Computed values

[HSE06-D3(BJ)//r²SCAN+rVV10] adsorbate-free α-Al2O3(1-102), etch step (*Cl)2(*O)2AlCl → the surface without it + AlCl3(g) (AlCl3 leaving; once the site has reacted with 3 HCl), 1.22 nm² cell (remark: other bonds change too): calculated electronic gap of the thin product slab (surface states included, no gas-phase products present) = 5.69 eV, top of the slab's occupied states relative to vacuum at the end of the step, with any evolved gas removed = -7.09 eV, lowest unoccupied eigenvalue of the reacted slab, referenced to the vacuum level, with no gas-phase products present = -1.40 eV
[HSE06-D3(BJ)//r²SCAN+rVV10] Ge(111) with a monolayer of H (one on each outermost Ge atom), etch step (*Ge)GeH2Cl → *GeH + GeHCl(g) (GeHCl leaving), 1.25 nm² cell (remark: its k-points omit Γ, so the gap may be too wide): calculated electronic gap of the starting thin slab model, counting surface states = 1.82 eV, pre-reaction highest occupied energy level of the slab with respect to vacuum = -5.11 eV, lowest unoccupied orbital energy of the initial slab on the absolute vacuum scale = -3.29 eV, calculated electronic gap of the thin product slab (surface states included, no gas-phase products present) = 1.82 eV, top of the slab's occupied states relative to vacuum at the end of the step, with any evolved gas removed = -4.87 eV, lowest unoccupied eigenvalue of the reacted slab, referenced to the vacuum level, with no gas-phase products present = -3.05 eV
[HSE06-D3(BJ)//r²SCAN+rVV10] Si(111) with a monolayer of H (one on each outermost Si atom), etch step (*Si)GeH2(OH) + H(g) → *Si• + GeH3(OH)(g) (H• breaking the last Ge-Si back bond, from the Ge side), 1.15 nm² cell (remark: its k-points omit Γ, so the gap may be too wide): calculated electronic gap of the starting thin slab model, counting surface states = 1.85 eV, pre-reaction highest occupied energy level of the slab with respect to vacuum = -5.58 eV, lowest unoccupied orbital energy of the initial slab on the absolute vacuum scale = -3.73 eV, calculated band gap of the thin slab at the transition state, including surface states = 1.42 eV, calculated electronic gap of the thin product slab (surface states included, no gas-phase products present) = 1.50 eV, top of the slab's occupied states relative to vacuum at the end of the step, with any evolved gas removed = -5.30 eV
[HSE06-D3(BJ)//r²SCAN+rVV10] H-covered 4H-SiC(11-20), reaction SiH4(g) + H* → SiH3* + H2(g) (exchange with a surface group; the molecule's Si atom gives one of its own H atoms to the leaving group, and takes the surface's) at a surface Si atom, 1.07 nm² cell (remark: its k-points omit Γ, so the gap may be too wide): calculated E_gap (thin slab, incl. surface states, before reaction) = 4.53 eV, vacuum-aligned highest occupied eigenvalue of the initial slab = -5.99 eV, position of the initial slab's lowest empty electronic state relative to E_vac = -1.46 eV, calculated final-state band gap E_g of the thin slab (with surface states, without any gas-phase product) = 4.52 eV, highest occupied orbital energy E_HOMO of the reacted slab (vacuum level at zero, any gaseous product desorbed) = -6.12 eV, vacuum-aligned lowest empty level of the slab after reaction and purge of any gaseous product = -1.60 eV
[HSE06-D3(BJ)//r²SCAN+rVV10] 4H-SiC(11-20) with hydrogen surface termination, neutral As atom on Si's site, 1.07 nm² cell (remark: its k-points omit Γ, so the gap may be too wide): calculated slab band gap with As in the top atomic layer = 1.82 eV, slab HOMO level with As in the outermost atomic layer, relative to vacuum = -4.74 eV, E_LUMO of the slab with As in the outermost atomic layer, referenced to the vacuum level = -2.92 eV, calculated gap of the thin slab with its surface states (with As in the top atomic layer, without that site's H) = 4.03 eV, highest occupied level of the slab (with As in the top atomic layer, without that site's H, relative to vacuum) = -5.77 eV, lowest unoccupied level of the slab (with As in the top atomic layer, without that site's H, relative to vacuum) = -1.73 eV
[HSE06-D3(BJ)//r²SCAN+rVV10] NH2/NH-terminated β-Si3N4(0001) (6.0 NH2/nm², 6.0 NH/nm²), etch step (*N)2(*NH)Si(SH) + HF(g) → (*N)2SiF(SH) + *NH2 (HF breaking the Si-N back bond (to *NH)), 1.50 nm² cell (remark: the path runs on past a lower adduct): calculated electronic band gap of the product-adsorbed thin slab, with surface states included = 4.48 eV
[r²SCAN+rVV10] hydroxylated wurtzite ZnO(10-10), with 3.0 terminal OH, 3.0 bridging OH and 3.0 H2O per nm², etch step *Zn + *OH + HF(g) + HF(g) → *Zn-F + HF(g) + H2O(g) (HF turning OH into H2O, with a second HF as the proton's relay), 1.34 nm² cell: calculated electronic gap of the starting thin slab model, counting surface states = 1.77 eV, calculated electronic gap of the thin product slab (surface states included, no gas-phase products present) = 1.77 eV
[HSE06-D3(BJ)//r²SCAN+rVV10] α-cristobalite SiO2(101) with 4.9 single silanols per nm², reaction O-SiH3* + Me2NNH2 → O-SiH2(NHNMe2)* + H2 (co-reactant's ligand exchange; following O-H* + SiH3(NiPr2) → O-SiH3* + HNiPr2; the grafted Si is bonded to one O of the surface), 1.63 nm² cell: calculated E_gap (thin slab, incl. surface states, before reaction) = 7.51 eV, vacuum-aligned highest occupied eigenvalue of the initial slab = -8.86 eV, position of the initial slab's lowest empty electronic state relative to E_vac = -1.35 eV, calculated thin-slab band gap including surface states at the transition state = 5.71 eV, calculated final-state band gap E_g of the thin slab (with surface states, without any gas-phase product) = 5.39 eV, highest occupied orbital energy E_HOMO of the reacted slab (vacuum level at zero, any gaseous product desorbed) = -6.53 eV
[HSE06-D3(BJ)//r²SCAN+rVV10] InGaZnO4 (amorphous, OH coverage 6.9 nm⁻²), reaction O-H* + GaMe3 → O-GaMe2* + CH4 (first ligand exchange), 1.16 nm² cell (remark: one patch of a glass that a learned potential made): calculated E_gap (thin slab, incl. surface states, before reaction) = 3.01 eV, vacuum-aligned highest occupied eigenvalue of the initial slab = -6.69 eV, position of the initial slab's lowest empty electronic state relative to E_vac = -3.68 eV, calculated thin-slab band gap including surface states at the transition state = 2.96 eV, calculated final-state band gap E_g of the thin slab (with surface states, without any gas-phase product) = 2.97 eV, highest occupied orbital energy E_HOMO of the reacted slab (vacuum level at zero, any gaseous product desorbed) = -6.83 eV
[HSE06-D3(BJ)//r²SCAN+rVV10] (110) face of In0.5Ga0.5As with no preadsorbed species, etch step COF2(g) → COF (on 1 As) + F (on 1 In) (COF2 breaking its C-F bond), 1.46 nm² cell (remark: its k-points omit Γ, so the gap may be too wide; the alloy is an ordered stand-in): calculated electronic gap of the starting thin slab model, counting surface states = 1.97 eV, pre-reaction highest occupied energy level of the slab with respect to vacuum = -5.54 eV, lowest unoccupied orbital energy of the initial slab on the absolute vacuum scale = -3.56 eV, calculated electronic band gap of the product-adsorbed thin slab, with surface states included = 1.99 eV
[HSE06-D3(BJ)//r²SCAN+rVV10] bare InP (110) surface, reaction AsH3(g) → AsH2* + H* (dissociative adsorption; AsH2 goes to the In atom and H to the P atom) at two top atoms that face each other across a trough (bare In and bare P), 1.47 nm² cell (remark: its k-points omit Γ, so the gap may be too wide): calculated E_gap (thin slab, incl. surface states, before reaction) = 2.37 eV, vacuum-aligned highest occupied eigenvalue of the initial slab = -5.83 eV, position of the initial slab's lowest empty electronic state relative to E_vac = -3.46 eV, calculated thin-slab band gap including surface states at the transition state = 2.32 eV, calculated final-state thin-slab band gap (products adsorbed, surface states included) = 2.28 eV
[HSE06-D3(BJ)//r²SCAN+rVV10] Si0.5Ge0.5(100)-(2×1), with one H on each dimer atom, etch step H(g) → H (on the site's neighbour Si), with the surface's Si-Si parted (the first reaction of H• near the Ge-Si back bond of (*Ge)(*Si)(*SiH)GeH), near the site: one Si that starts bonded to Si at 2.34, Si at 2.36, Si at 2.39 and Ge at 2.40 Å, 1.22 nm² cell (remark: its k-points omit Γ, so the gap may be too wide; one random arrangement of the alloy): calculated electronic gap of the starting thin slab model, counting surface states = 2.07 eV, pre-reaction highest occupied energy level of the slab with respect to vacuum = -5.26 eV, lowest unoccupied orbital energy of the initial slab on the absolute vacuum scale = -3.19 eV, calculated electronic band gap of the product-adsorbed thin slab, with surface states included = 1.10 eV
[r²SCAN+rVV10] clean bixbyite-type In2O3(111), etch step *In + *OH + HF(g) → *In-F + H2O(g) (HF turning OH into H2O; once the site has reacted with 1 HF), 1.78 nm² cell: calculated electronic gap of the starting thin slab model, counting surface states = 1.39 eV, calculated electronic gap of the thin product slab (surface states included, no gas-phase products present) = 1.39 eV
[r²SCAN+rVV10] bare bixbyite Y2O3(111), etch step (*Cl)2(*O)2(*OH)3YCl → the surface without it + YCl3(g) (YCl3 leaving; once the site has reacted with 3 HCl), 1.94 nm² cell: calculated electronic gap of the starting thin slab model, counting surface states = 3.36 eV, calculated electronic gap of the thin product slab (surface states included, no gas-phase products present) = 3.48 eV